Computed values

Formula, Symmetry, System, Theory, Remark, Result
L12 VPd3, -, -, hybrid DFT (HSE06), not the ground state, density of electronic states g(E) within roughly 0.4 eV on either side of the Fermi level 0.476 states/eV per atom; DOS spin polarization near E_F 16.55 %; highest spin moment of any atom 2.038 μB
CsLi2BaBr5, P4/mmm, -, DD-r²SCANH, -, theoretical maximum gap around the Fermi energy 6.951 eV; theoretical energy gap between occupied and unoccupied states 6.951 eV
Ta4Nb2C3, P31m, -, DFT (r2SCAN), -, density of electronic states g(E) within roughly 0.4 eV on either side of the Fermi level 0.277 states/eV per atom
ordered Hg0.4Zn0.6Se0.8Te0.2, Imm2, -, MACE-MPA-0 (machine-learned potential), without LO-TO splitting, highest optical phonon frequency at Γ 205 1/cm
Ru3RhAl4, I4/mmm, "(100) surface, 8.4 Å film", DFT (LDA), -, workfunction 4.9 eV
ordered Ga2.5Al0.5N2P, P3, -, hybrid DFT (HSE06), -, theoretical maximum gap around the Fermi energy 1.421 eV; theoretical energy gap between occupied and unoccupied states 1.421 eV
Pb6S5Te, P2/m, "bismuth incorporated on the tellurium sublattice, 1 in 4", DFT (r2SCAN), doubtful, substitution energy E_sub 1.8 eV
ZnInPS, R3m, -, r²SCAN50, -, theoretical maximum gap around the Fermi energy 3.984 eV; theoretical energy gap between occupied and unoccupied states 3.984 eV